Ru(CH3)Cl3 adsorbate on the Al/Ru-terminated RuAl(110) facet
functional: rev-vdW-DF2
longest intra-adsorbate C-H bond length: 1.21 angstrom
longest intra-adsorbate Ru-Cl bond length: 2.46 angstrom